Simulation summary

We ran r2SCAN+rVV10 on the reaction GeH4(g) + Cl* → H* + GeH3Cl(g) (exchange with a surface group; the two bonds swap partners) at a surface Si atom on Cl-covered Si(111) (1.15 nm² cell) and found that its d(H–Si) at the TS (bond formed) is 1.68 angstrom, its d(Ge–Cl) at the TS (bond formed) is 2.50 angstrom, its TS bond length of the H–Ge bond that is cleaved is 1.97 angstrom, its TS bond length of the Si–Cl bond that is cleaved is 2.23 angstrom and its lower bound on ν‡ (imaginary mode, absolute value) is 407 cm-1. When the reaction GeH3* → GeH2* + H* (decomposition of an adsorbed fragment; the group's H moves to a surface Si atom that is three or more bonds from its site, and its Ge atom bonds to a surface Si atom that is two bonds from its site) at the two atoms of one dimer (Si-GeH3 and Si-H) on otherwise uncovered Si(001)-2×1 surface, one C atom buried just below the reacting site (slab model with a 2.36 nm² lateral cell) is calculated with r2SCAN+rVV10 (remark: other bonds change too), the d(H–Si) at the TS (bond formed) is 2.01 angstrom, the d(Ge–Si) at the TS (bond formed) is 2.69 angstrom, the TS bond length of the Ge–H bond that is cleaved is 1.99 angstrom and the lower bound on ν‡ (imaginary mode, absolute value) is 899 cm-1. We ran r2SCAN+rVV10 on the reaction SiH2* → SiH* + H* (decomposition of an adsorbed fragment; the group's H moves to a surface Si atom that is bonded to its site) bridging neighbouring atoms of two dimers in one row (Ge and Ge) on otherwise clean silicon (001)-(2×1) surface (slab model with a 2.36 nm² lateral cell) and found that its d(H–Si) at the TS (bond formed) is 1.80 angstrom, its TS bond length of the Si–H bond that is cleaved is 1.71 angstrom and its lower bound on ν‡ (imaginary mode, absolute value) is 373 cm-1. We ran r2SCAN+rVV10 on the reaction GeH4(g) + Cl* → H* + GeH3Cl(g) (exchange with a surface group; the two bonds swap partners) at a surface Si atom on Cl-covered Si(001)-2×1, with one P atom just under the site (slab model with a 2.36 nm² lateral cell) and found that its d(H–Si) at the TS (bond formed) is 1.51 angstrom, its d(Ge–Cl) at the TS (bond formed) is 2.75 angstrom, its TS bond length of the H–Ge bond that is cleaved is 2.36 angstrom, its TS bond length of the Si–Cl bond that is cleaved is 3.30 angstrom and its lower bound on ν‡ (imaginary mode, absolute value) is 214 cm-1.